{"compound": "adsorbed AsH₃ on bare Cu(111)", "system": "1.14 intact molecules per nm²", "method": "rev-vdW-DF2", "shortest bond from adsorbate As to surface Cu [Å]": 2.41}